First-principles data

At the r²SCAN level, MnPd4Pt4 [I4/mmm] shows a density of states at the Fermi energy of 0.99 per eV per atom.

At the r²SCAN level, Au4Pd4Sn [I4/mmm] shows a density of states at the Fermi energy of 0.37 per eV per atom.

At the r²SCAN level, Bi2Li6O7 [P2_1/c] shows a density of states at the Fermi energy of 0.023 per eV per atom.

According to r²SCAN, Sr2YPd9 [R-3m] has a density of states at the Fermi energy of 0.55 per eV per atom.

At the r²SCAN level, Ru5Ti6V [Immm] shows a density of states at the Fermi energy of 0.40 per eV per atom.

At the r²SCAN level, GaNb2Ni3 [P6_3/mmc] shows a density of states at the Fermi energy of 0.90 per eV per atom.

At the r²SCAN level, GaTi9Zn2 [P4/mmm] shows a density of states at the Fermi energy of 0.86 per eV per atom.

According to r²SCAN, Au2SnSr2 [Immm] has a density of states at the Fermi energy of 0.26 per eV per atom.